aqueous-phase oxidation of GeH(SiH3)F-SiH3 (a cluster representing SiGe) at the Ge-Si bond by the HO2⁻ ion, microsolvated by 3 additional H2O, c(etchant) = 1 mol/L, oxidation in multiple steps | PBE0-D3(BJ)/SMD//B3LYP-D4 (remark: this method missed its lab check; ωB97M-V's barriers for Ge and SiGe are far above those from measured etch rates) | Gibbs energy barrier at 25 °C (largest rise from the reactants or any minimum reached first, even off the path): 30.9 kJ/mol | log10 of the Eyring rate per bond in s⁻¹ (25 °C, 1 mol/L of etchant): 7.4
gaseous IrCp(CO)(NCMe), name: (acetonitrile)(carbonyl)(cyclopentadienyl)iridium | G0W0@ωB97X-D3(BJ)//ωB97X-D3(BJ) (remark: not checked against measurements) | binding energy of occupied level 1 (counted from the highest, with levels of like energy grouped): 7.4 eV | binding energy of occupied level 2 (counted from the highest, with levels of like energy grouped): 8.3 eV | binding energy of occupied level 3 (counted from the highest, with levels of like energy grouped): 8.6 eV | binding energy of occupied level 4 (counted from the highest, with levels of like energy grouped): 9.1 eV | binding energy of occupied level 5 (counted from the highest, with levels of like energy grouped): 10.1 eV | binding energy of occupied level 6 (counted from the highest, with levels of like energy grouped): 10.7 eV
H-Ge(110) surface with each top Ge atom singly terminated, etch step Cl2(g) → Cl (on a further Ge) + Cl (on the site's own Ge and its neighbour Ge), with the surface's Ge-Ge and Ge-Ge (the named bond) parted (the first reaction of Cl2 near the Ge-Ge chain bond of (*Ge)(*GeH)2GeCl), lateral cell size: 1.36 nm² | transition-state theory on HSE06-D3(BJ)//r2SCAN+rVV10 (remark: r2SCAN+rVV10 missed its lab check on barriers; another bond may react more easily) | log10 of the rate of crossing the barrier in s⁻¹ (from the gas at 1 Torr, per free site, 25 °C): -7.7 | log10 of the rate of crossing the barrier in s⁻¹ (from the gas at 1 Torr, per free site, 250 °C): -3.2 | log10 of the rate of crossing the barrier in s⁻¹ (from the gas at 1 Torr, per free site, 600 °C): -0.6 | log10 of the rate constant of crossing the barrier in s⁻¹ (from the adsorbed state, 25 °C): -1.7 | log10 of the rate constant of crossing the barrier in s⁻¹ (from the adsorbed state, 250 °C): 4.4 | log10 of the rate constant of crossing the barrier in s⁻¹ (from the adsorbed state, 600 °C): 7.6
silicon (Si), substitutional Pt impurity paired with a substitutional Sn impurity, charge +1, spin 1/2, about Cs symmetry, nucleus: Pt with 3 Si at 2.34 to 2.35 Å and 1 Sn at 2.59 Å, part of the defect, 2.35 Å from the atom with the most spin | PBEsol on HSE06 geometries | net spin on the atom (in its Voronoi cell): 0.151 electrons
α-cristobalite SiO2(101) with NH2 at an areal density of 4.9 × 10¹⁴ cm⁻², reaction N-H* + MgCp2 → N-Mg(C5H5)* + CpH (first ligand exchange), computational cell spanning 1.63 nm^2 | rev-vdW-DF2//r2SCAN+rVV10 (remark: not checked against measurements; a ligand has slipped in that state; the surface is metastable, as it has a lower form) | adsorption energy before reaction (negative if bound): -0.92 eV
cubic yttrium oxide (Ia-3), Hf incorporated on the Y sublattice paired with H in an interstitial position, charge 0, on the Y site with 6 O at 2.28 Å, atom: Y with 6 O at 2.23 to 2.43 Å and 1 H at 2.28 Å, 2.3 Å from the defect | PBEsol ΔSCF on r2SCAN geometries (remark: such values missed their lab check, which had only other elements) | core-level Y 3d binding-energy shift (relative to the same site in the perfect crystal): 0.03 eV | core-level Y 3d binding-energy shift (relative to the mean over Y's sites in the perfect crystal): 0.01 eV
O diffusion in bulk Ru | RPBE+D4 (remark: the same calculation in r2SCAN missed its lab check) | activation energy including any defect formation: 0.96 eV
zinc-blende AlAs (F-43m), Be on Al's site next to a vacancy of As, charge 0 | r2SCAN (remark: such values missed their lab check, which had only other elements; one k-point can split like atoms by about 0.3 eV) | initial-state Al 2p binding-energy shift from the perfect crystal (mean over 3 atoms 3.1 Å from the defect's centre): 0.48 eV | initial-state Al 2p binding-energy shift from the perfect crystal (mean over 3 atoms 4.8 Å from the defect's centre): -0.06 eV
h-boron nitride (P63/mmc), C incorporated on the B sublattice, spin magnetic moments of 1 and 0 μB in charge states 0 and -1, respectively | r2SCAN (remark: such values missed their lab check) | emission width at 0 K (hole capture at charge -1): 0.63 eV
(V_O + N) near the interface of amorphous SiO2 with overlying monoclinic HfO2(001), interface 1, 5.9 Å deep in the monoclinic HfO2 | r2SCAN (remark: one site in one model; shallow levels aren't counted) | stable charge with the Fermi level at the VBM of monoclinic HfO2: 4 e | stable charge with the Fermi level at the CBM of monoclinic HfO2: -1 e
zirconium adatom on rhodium (110) | transition-state theory on r2SCAN+rVV10 with PBEsol's prefactor (remark: this method missed its lab check on barriers; the adatom is metastable, as it's lower once it enters or rearranges the surface; the slab's magnetism may be an artefact) | rate per path of hopping in the second easiest direction (25 °C): 1.3e-13 s⁻¹ | rate per path of hopping in the second easiest direction (100 °C): 1.4e-08 s⁻¹ | rate per path of hopping in the second easiest direction (250 °C): 0.0073 s⁻¹ | rate per path of hopping in the second easiest direction (400 °C): 11 s⁻¹
amorphous HfO2 surface with F at an areal density of 6.7 atoms/nm², surface Hf atom (bonded to 4 O and 2 F, and to F of the adsorbate; 3.3 Å below the adsorbate-free surface's top heavy atom) beside intact adsorbed MoF6, surface concentration Γ = 0.84 nm⁻² | r2SCAN ΔSCF on r2SCAN+rVV10 geometries (remark: its lab check passed, but had no case like this; one small patch, and a learned potential made the glass; the surface is metastable, as it has a lower form; a bond of the surface opens; less sure for a transition metal in a compound) | core-level Hf 4f7/2 binding-energy shift (relative to the substrate's own line): 0.81 eV | initial-state part of the Hf 4f7/2 shift (relative to the substrate's own line): 0.59 eV | final-state (screening) part of the Hf 4f7/2 shift (relative to the substrate's own line): 0.22 eV
F- and NH-terminated amorphous Si3N4 (4.3 and 4.3 per nm², respectively), F atom (in F5W; bonded to W; one of 5 alike) of reacted WF6 (split into F5W (on N) and F (on Si)), surface concentration Γ = 0.86 nm⁻² | r2SCAN on r2SCAN+rVV10 geometries (remark: one small patch, and a learned potential made the glass; the surface is metastable, as it has a lower form; other products may be lower) | Bader charge of F (ground state): -0.57 e | range of the initial-state F 1s shifts over the like atoms (highest less lowest): 0.92 eV
Ga-Zn-O in the amorphous phase (Ga:Zn at. ratio 1:2), Ga atom (bonded to 4 O; 2.93 Å from the defect) at interstitial H (charge -1; as H on metal; nearest metals Zn at 1.6 Å, Zn at 2.0 Å, Zn at 2.4 Å, Ga at 2.5 Å and Ga at 2.9 Å) | HSE06 on r2SCAN geometries (remark: such values missed their lab check; a learned potential made the glass; usually not the lowest form at this charge; includes a lasting rearrangement of the glass) | quadrupole coupling C_Q of ⁷¹Ga: 16.0 MHz
F-43m InSb containing 4.5×10²⁰ cm⁻³ of Mg_In defects (3.12% of In sites), periodic doping, neutral charge state, lattice vectors held at pristine r2SCAN+rVV10 values, SOC off | TASK on r2SCAN geometries (remark: not checked against measurements) | dopant scattering potential for holes (rms matrix element times cell volume, between states 0.48 Å⁻¹ apart and 0.25 eV from the band edge): 19 eV Å³
β-phase Ga2O3 (010) facet with a hydroxyl layer of 5.8 terminally bound and 5.8 bridge-bonded OH per nm², surface Ga atom (bonded to 5 O, and to N of the adsorbate; 1.7 Å below the adsorbate-free surface's top heavy atom) beside the adsorbed product of the step O-H* + Zr(NMe2)4 → O-Zr(NMe2)3* + HNMe2, surface concentration Γ = 0.73 nm⁻² | r2SCAN ΔSCF on r2SCAN+rVV10 geometries (remark: its lab check passed, but had no case like this; the product may have lower forms) | core-level Ga 2p3/2 binding-energy shift (relative to the substrate's own line): -0.42 eV | initial-state part of the Ga 2p3/2 shift (relative to the substrate's own line): -0.29 eV | final-state (screening) part of the Ga 2p3/2 shift (relative to the substrate's own line): -0.13 eV
cubic diamond (carbon), substitutional Si impurity paired with H in an interstitial position, net spin moment: 1 μB for charge 0, 0 μB for charge -1, metastable defect configuration for charge 0 | r2SCAN (remark: the pair isn't bound at some charges) | mass-weighted displacement ΔQ between the charge states (0/-1): 0.67 amu^½ Å | largest displacement of an atom between the charge states (0/-1): 0.10 Å
the aqueous cleavage of the Si-N bond of Si(CH3)(NH2)2-NHSiH3 (a cluster model of SiCN) by two HF, 3 further explicit waters, etchant at 1 mol/L, its parts already together, associative path | ωB97M-V/SMD//B3LYP-D4 (remark: this method missed its lab check; probably overstates the barrier, as another protonated group would leave first; ωB97M-V's Si-N barriers are far below those from measured etch rates) | Gibbs energy barrier at 25 °C (largest rise from the reactants or any minimum reached first): 40.9 kJ/mol | log10 of the Eyring rate per bond in s⁻¹ (25 °C, 1 mol/L of preassociated etchant): 5.6
shorted thin-film capacitor of wurtzite-structured AlN(0001) with O-terminated RuO2(101) as top and bottom electrodes, 8 cation planes thick, rutile RuO2 strained to fit the film, single domain, polarized from bottom to top, with one N moved from the film's outermost layer into the electrode at the bottom interface, one per 50 Å², neutral cell | PBEsol on r2SCAN+rVV10 geometries (remark: not checked against measurements; an electrode reconstructed; the vacancy moved or changed its form; the defect may be spread over several sites) | energy to move that N into the electrode: -1.30 eV
gas-phase reaction PtHF5 + H2 → PtH2F4 + HF | PW6B95-D3(BJ) on a saddle from the learned potential OrbMol-v2 (remark: not checked against measurements; DFT didn't confirm this saddle; a species has a lower, rearranged form; strong spin-orbit coupling is left out) | transition-state electronic energy relative to the separated reactants (triplet path, step 1 of 2): 16.0 kJ/mol
clean CoSi2(111) with the surface stacking sequence Si/Co/Si, surface Co atom (bonded to 7 Si, and to W of the adsorbate; 0.7 Å below the adsorbate-free surface's top heavy atom) beside intact adsorbed WOCl4, surface concentration Γ = 0.91 nm⁻² | RPBE ΔSCF on r2SCAN+rVV10 geometries (remark: its lab check passed, but had no case like this; partly dissociated, with a bond stretched by over 18%; at best metastable, as a reacted form is lower) | core-level Co 2p3/2 binding-energy shift (relative to the substrate's own line): -0.02 eV
In-Ga-O in the amorphous phase (In:Ga at. ratio 2:1), O atom (neighbours In at 2.19 Å (which has 6 O), In at 2.20 Å (5 O), In at 2.25 Å (6 O), In at 2.30 Å (6 O); 2.02 Å from the defect) at an O vacancy (charge +2; the missing O was bonded to 2 In and 2 Ga; nearest metals Ga at 2.3 Å, Ga at 2.3 Å, In at 2.4 Å, In at 2.4 Å and In at 3.6 Å), 1 eV broadening, energies calibrated against the measured ZnO peak | LAK with a full core hole on r2SCAN geometries (remark: not checked against measurements; a learned potential made the glass) | peak cross-section of the O K-edge absorption (1st of 2 peaks): 1.36 Mb | peak cross-section of the O K-edge absorption (2nd of 2 peaks): 0.66 Mb
shorted FeCAP made of (001)-oriented Pca21 HfO2 and W(110) electrodes, 8 cation planes thick, bcc W strained to fit the film, abrupt single-domain model, polarization counted from cubic fluorite, with 1/2 O removed for each outermost cation at its top interface | r2SCAN+rVV10 (remark: not checked against measurements) | difference between the polarities in the two interfaces' mean electron barrier (polarized up minus down): -0.51 eV | energy difference between the polarities (polarized up minus down): 0.25 J/m² | voltage on the top electrode that makes both polarities equally stable (to first order): -0.23 V
amorphous indium gallium zinc oxide with an atomic ratio of In:Ga:Zn = 1:4:1, O atom (neighbours Ga at 1.83 Å (which has 4 O), Ga at 1.90 Å (4 O), Zn at 2.00 Å (4 O); 2.4 Å from the defect) at an O vacancy (charge +2; the missing O was bonded to 2 Ga and 1 Zn; nearest metals Ga at 2.3 Å, Zn at 2.4 Å, Ga at 2.6 Å, Ga at 3.5 Å and Ga at 3.6 Å) | r2SCAN with half a core hole (remark: such values missed their lab check; a learned potential made the glass) | shift of the onset of the O K-edge absorption (relative to the same atom without the defect): 0.14 eV | shift of the centroid of the O K-edge absorption (relative to the same atom without the defect): -0.20 eV
GaN (wurtzite), Sr content 12.5% and Hf content 12.5% of cation sites, stress-free, single Ga36Sr6Hf6N48 special quasirandom structure, lowest-barrier path found without constraints for polarization reversal in 48 formula units | LDA (remark: not checked against measurements) | switching barrier: 66.6 meV per formula unit
magnesium oxide (MgO), N incorporated on the O sublattice paired with Ti incorporated on the Mg sublattice, charge 0, spin 1/2, about C4v symmetry, nucleus: N with 1 Ti at 1.89 Å and 5 Mg at 2.12 to 2.16 Å, part of the defect, 1.89 Å from the atom with the most spin | DD-PBE0 on HSE06 geometries | isotropic ¹⁴N hyperfine coupling a: -3.75 MHz | axial ¹⁴N hyperfine coupling b (A∥ = a + 2b): 0.58 MHz | quadrupole coupling eQVzz/h of ¹⁴N: -0.91 MHz | net spin on the atom (in its Voronoi cell): -0.029 electrons
low-density amorphous InGaZnO4 (5.24 g/cm³), metal atom (of those within 4 Å) whose 1s level changes most at an O vacancy (charge +2) | LAK ΔSCF on r2SCAN geometries (remark: not checked against measurements; a learned potential made the glass; without the cell's charged background, about 0.2 eV higher per unit of positive charge; some sites include a lasting rearrangement of the glass) | core-level Ga 2p binding-energy shift (relative to its element's mean in the defect-free film, mean over 8 sites where that is Ga): 0.50 eV | core-level Ga 2p binding-energy shift (relative to its element's mean in the defect-free film, lowest of 8 sites where that is Ga): -0.57 eV | core-level Ga 2p binding-energy shift (relative to its element's mean in the defect-free film, highest of 8 sites where that is Ga): 1.60 eV
Cu on the Si site near the interface of SiO2 on Si(001), 3.6 Å on the silicon side of interface no. 1 | HSE06 (remark: one site in one model; shallow levels aren't counted) | stable charge with the Fermi level at the VBM of Si: 0.00 e | stable charge with the Fermi level at the CBM of Si: -1 e
hydroxylated wurtzite ZnO(0001), with 5.6 bridging OH per nm², C atom (in C2H5; bonded to 2 H and C, and to Zn of the surface) of reacted GaEt3 (split into C4H10Ga (on O) and C2H5 (on Zn)), coverage 0.92 per nm² | HSE06 ΔSCF on r2SCAN+rVV10 geometries (remark: its lab check passed, but had no case like this; the slab has an unscreened polarization field; the slab's own field lowers the top's lines by roughly 0.2 eV against the substrate's; other products may be lower) | core-level C 1s binding energy (from the vacuum level of the adsorbate-free surface, calibrated to one measured line): 286.17 eV
amorphous In-Ga oxide (In:Ga = 1:2), In atom (bonded to 6 O; to 5 O without the defect; 3.20 Å from the defect) at an O vacancy (charge +2; the missing O was bonded to 2 In and 1 Ga; nearest metals Ga at 2.0 Å, In at 2.1 Å, In at 2.5 Å, In at 3.0 Å and In at 3.2 Å) | LAK on r2SCAN geometries (remark: such values missed their lab check, which had only other elements; a learned potential made the glass) | quadrupole coupling C_Q of ¹¹⁵In: 176 MHz
bare 4H-SiC(11-20), C atom (bonded to 2 H, O and C) of intact adsorbed EtOH, coverage 0.93 per nm² | r2SCAN+rVV10 (remark: at best metastable, as a reacted form is lower) | bond length C-H: 1.09 Å | bond length C-O: 1.47 Å | bond length C-C: 1.50 Å | height above the adsorbate-free surface's top heavy atom: 2.4 Å
SiH4* scission to SiH3* + H* on Si-terminated PtSi (011) (axis convention b < a < c) precovered by 10.1 F nm⁻², periodic surface cell of 1.58 square nanometres | optB88-vdW//rev-vdW-DF2 (remark: the same calculation in rev-vdW-DF2 missed its lab check on clean surfaces' barriers; the layer has a lower arrangement that the search missed; the surface itself rearranges; counts from the reactant's rearranged layer; the top may be too high, as its layer is in a higher form than the reactant's; may include a further rebuilding of the surface; the barrier may be too low, as DFT didn't follow the whole path; it binds differently on the clean surface) | energy of the transition state less that on the clean surface, both relative to the gas: 0.59 eV